[LDA] RbLaSeTe in R3m, #160: electron effective mass m* = 0.54 m_0
[r2SCAN+rVV10] zinc-blende BeSe in F-43m, +1% biaxial strain in the (001) plane, other dimensions held: strain energy per atom = 1.899 meV atom⁻¹, average in-plane stress (tensile positive) = 1.832 GPa